Within r2SCAN, Ge2 La1 Pt1 Rh1 [P4/nmm] is found to have an intensity reflection coefficient at 450 nm of 48 %, an intensity reflection coefficient at 550 nm of 47 %, an intensity reflection coefficient at 633 nm of 51 % and an intensity reflection coefficient at 650 nm of 51 %. C18H32MnN2O8P2 [P-1] was studied in r2SCAN+rVV10, where its shear modulus equals 7.9 GPa, its elastic modulus equals 20.7 GPa, its Poisson's ratio equals 0.32, its mass density equals 1.55 g/cm3, its incompressibility K equals 15.6 GPa and its universal anisotropic index equals 6.6. Within r2SCAN, As2 Fe1 Mn2 [Ibam] is found to have a bulk resistivity times mean free path along the axis where the product is largest of 64.3 ×10⁻¹⁶ Ω m² and a spin polarisation of the current of 80 %. Within r2SCAN+U, B2 Eu2 Mn1 O6 [C2/m] is found to have an electron DOS effective mass of 0.52 m_e, a conduction band effective density of states N_c at 300 K of 9.4e+18 cm⁻³, a gap to the next-higher conduction band in the same spin channel of 0.87 eV, an exchange splitting between the conduction band minima of the two spin channels of 0.62 eV, a hole effective mass m_h* of 12 m_e and a hole density-of-states effective mass of 13 m_e.